DFT results

- Ba3Fe2ScO8 (No. 13): r²SCAN+U mean Bader charge (Ba) 1.59 e, mean Bader charge (Fe) 1.76 e, mean Bader charge (Sc) 2.09 e, mean Bader charge (O) -1.29 e